Within r²SCAN, AlGaSb₂ (Pmn2₁, #31) is found to have an electron band mass of 0.16 m_e. Within r²SCAN+rVV10, Sc2Ge2O5 (P-3m1) is found to have an electron band mass of 0.60 m_e. ZrCl4 (P2/c) (at 3 GPa) was studied in r²SCAN+D3(BJ), where its electron band mass equals 1.89 m_e. Within PBE, Li4NCl (R-3m) (-2% biaxial strain in the (0001) plane) (remark: doubtful) is found to have an electron band mass of 0.40 m_e.